Simulation summary

HfO2 (P42/nmc), Pd on Hf's site by HSE06 hybrid DFT (remark: this charge state isn't settled) => nearest-neighbour Pd–O distance, charge state -4 2.12 angstrom, displacement of Pd from the lattice site in charge state -4 0.96 angstrom
gas-phase dissociative electron attachment e⁻ + SiF3(NHtBu) → SiF3 + NHtBu⁻ by r²SCAN-D4//ωB97X-D3(BJ) (remark: not checked against measurements) => thermochemical threshold Eth(0 K) 3.92 eV
the gas-phase dissociative ionization e⁻ + GeCl(OH)3 → Ge(OH)3 + Cl⁺ + 2 e⁻ by ωB97M-V//ωB97X-D3(BJ) (remark: not checked against measurements) => thermochemical threshold Eth(0 K) 17.08 eV
Li4RhH5 (I4/mmm), r2SCAN structure by r2SCAN meta-GGA => ⟨vF⟩ 6.75 ×10⁵ m/s
Ni2Al3 (P-3m1), interstitial H by r²SCAN + defect scattering theory (remark: not checked against measurements) => direction-averaged residual resistivity per atomic percent in the dilute limit 3.36 μΩ cm per at.%, a-axis residual resistivity per atomic percent in the dilute limit 2.50 μΩ cm per at.%, c-axis residual resistivity per atomic percent in the dilute limit 5.07 μΩ cm per at.%
gaseous CFI2, name: fluorodiiodomethyl radical by ωB97M-V without VV10//ωB97X-D3(BJ) => permanent dipole moment (PDM) 0.80 D
ordered InAs0.25P0.75 (P-43m), N_i center, an ordered alloy by DD-RSH-CAM (remark: a lower state may be missing; this method missed its lab check) => q_max (stable charge states) 1 e, lowest stable charge state q 0.00 e
two-atom system of uncharged P and Pt in free space, lowest electronic state found, spin-unrestricted by scalar-relativistic r²SCAN => S² expectation value at an internuclear distance of 0.6 Å 0.76, S² expectation value at an internuclear distance of 0.7 Å 0.76, S² expectation value at an internuclear distance of 0.8 Å 0.76, S² expectation value at an internuclear distance of 0.9 Å 3.76, S² expectation value at an internuclear distance of 1 Å 3.76, S² expectation value at an internuclear distance of 1.1 Å 3.76
a-InGaZnO4, O atom (bonded to 1 In, 1 Ga and 1 Zn; to 1 In, 1 Ga and 2 Zn without the defect; 2.49 Å from the defect) at an O vacancy (charge 0; the missing O was bonded to 2 Ga and 1 Zn; nearest metals In at 2.1 Å, Zn at 2.1 Å, Ga at 2.2 Å, Ga at 2.9 Å and In at 3.2 Å) by LAK on r²SCAN geometries (remark: such values missed their lab check; a learned potential made the glass) => ¹⁷O quadrupolar coupling constant C_Q 3.84 MHz
α-cristobalite SiO2(101) at a single-silanol coverage of 4.9 groups/nm², etch step (*O)3Si(SH) + HF(g) → (*O)2SiF(SH) + *OH (HF breaking the Si-O back bond), 1.63 nm² cell by HSE06-D3(BJ)//r²SCAN+rVV10 with a CCSD(T) cluster correction (remark: not checked against measurements) => ΔE_ads prior to reaction (< 0 when bound) -0.51 eV, ΔE_rxn from isolated reactants to product 0.67 eV
H-WSTe/WSe2 heterobilayer with AbA CaC stacking (top layer Te-W-S from the bottom up), sites lettered from the bottom, anions in capitals, strained to a common lattice by r²SCAN+rVV10 (remark: not checked against measurements) => relative energy with respect to AbA BcB stacking -6.71 meV per unit cell, interlayer separation measured between the facing planes of atoms 3.474 angstrom, potential step (top vacuum minus bottom vacuum) -1345.7 mV, in-plane rigid-layer mode frequency 13.9 cm^-1, layer-breathing mode (LBM) frequency for rigid layers 24.0 cm^-1, interlayer charge transfer (electrons moved from the lower to the upper layer) -4.24 ×10¹² cm⁻²
tetragonal P42/nmc Hf0.5Zr0.5O2 with In substituting 12.5% of the cation sites and charge-compensating vacancies on 3.12% of the O sites, stress-free, one quasi-random Hf14Zr14In4O62 cell by DFT (PBEsol) (remark: the same calculation in r2SCAN+rVV10 missed its lab check) => relative energy with respect to the ferroelectric Pca2_1 phase 8.4 meV per formula unit